We ran scalar-relativistic Hartree-Fock on an isolated pair of neutral P and Ag atoms (lowest electronic state found, head-on collision, by centre-of-mass energy) (remark: not checked against measurements) and found that its distance of closest approach at 1 eV is 2.002 Å, its distance of closest approach at 3 eV is 1.821 Å, its distance of closest approach at 10 eV is 1.555 Å, its distance of closest approach at 30 eV is 1.287 Å, its distance of closest approach at 100 eV is 1.014 Å and its distance of closest approach at 300 eV is 0.791 Å. We ran scalar-relativistic PBE0 on the Fe + Mo system (two neutral atoms in free space) (lowest electronic state found, head-on collision, by centre-of-mass energy) (remark: not checked against measurements) and found that its distance of closest approach at 1 eV is 1.783 Å, its distance of closest approach at 3 eV is 1.568 Å, its distance of closest approach at 10 eV is 1.390 Å, its distance of closest approach at 30 eV is 1.213 Å, its distance of closest approach at 100 eV is 0.995 Å and its distance of closest approach at 300 eV is 0.795 Å. When the F + Na system (two neutral atoms in free space) (lowest electronic state found, head-on collision, by centre-of-mass energy) is calculated with scalar-relativistic Hartree-Fock (remark: not checked against measurements), the distance of closest approach at 1000 eV is 0.3063 Å and the distance of closest approach at 3000 eV is 0.1752 Å. We ran scalar-relativistic r²SCAN on the C + P system (two neutral atoms in free space) (lowest electronic state found, head-on collision, by centre-of-mass energy) (remark: not checked against measurements) and found that its distance of closest approach at 1 eV is 1.202 Å, its distance of closest approach at 3 eV is 1.165 Å, its distance of closest approach at 10 eV is 1.076 Å, its distance of closest approach at 30 eV is 0.931 Å, its distance of closest approach at 100 eV is 0.691 Å and its distance of closest approach at 300 eV is 0.4738 Å.